First-principles data

Within B3LYP, a neutral Cu interstitial in wurtzite MgTe [P63mc] (under -0.75% of biaxial strain in the (0001) plane, 36-atom cell) (remark: doubtful: the step to a band edge, which was taken from another method's bands, may not hold here) is found to have a calculated widest gap near the Fermi level of 2.024 eV and a calculated gap between filled and empty levels of 0.628 eV. When undoped MgTe (β, wurtzite, P63mc) is measured, the band gap is 3.49 eV (direct).